DFT results

Compound; Symmetry; System; Theory; Result; observed
ordered Hg₀.₈Cd₀.₂Te; P3m1, #156; -; r²SCAN+rVV10; "G-modulus 13 GPa; E 35 GPa"; Hg0.8Cd0.2Te (alloy, F-43m): Young's modulus = 48.1 GPa (single crystal, (111) face, Bridgman-grown)
SrNb₂O₄; Pbcm, #57; -; r2SCAN meta-GGA; magnetic moment per atom 0.00 μ_B/atom; -
Pd₂AuIn(1 0 0) slab; P4/mmm, #123; -; r2SCAN meta-GGA; surface energy σ 1.34 J m-2; -
KAlTeSe; C2/c; -; r²SCAN+rVV10; formation energy per atom -1.09 eV/atom; -
Ca₆MnN₅; P6₃/mcm, #193; -; r2SCAN meta-GGA; magnetic moment per atom 0.00 μ_B/atom; -
As₂O₃ (arsenious oxide); P2₁, #4; germanium on the arsenic site (GeAs); the study of a defect (r²SCAN+rVV10, against HSE06's band edges); defect formation energy for a midgap Fermi level, minimized over the allowed atomic chemical potentials 1.35 eV; -
NaTaNb₁₂O₃₃; Pmmm, #47; -; HSE06 hybrid DFT; theoretical E_gap 3.21 eV; -
ScTi2Tc2; R-3m; -; r2SCAN meta-GGA; magnetic moment per atom 0.00 μ_B/atom; -